Within r2SCAN+rVV10, the reaction In* + 3 F* + 3 CH3SH(g) → In vacancy + In(SCH3)3(g) + 3 HF(g) at a top In atom (originally bonded to 6 F) on InF3 (01-12) surface (cell area 1.17 nm²) (remark: this method missed its lab check on which materials etch) is found to have an overall reaction energy per removed atom of 4.07 eV.

Interstitial S diffusion in RhSi (No. 62) (kick-out path with S replacing lattice Si, fastest axis [010], H2S and H2 partial pressures of 1 bar each, dilute limit, compound formation neglected) was studied in r2SCAN+rVV10 + harmonic transition-state theory on rescaled r2SCAN geometries and vibrations (remark: not checked against measurements), where its common logarithm of the permeability coefficient in atoms per metre per second at 100 °C equals -49.0, its common logarithm of the permeability coefficient in atoms per metre per second at 400 °C equals -18.4 and its common logarithm of the permeability coefficient in atoms per metre per second at 800 °C equals -4.0.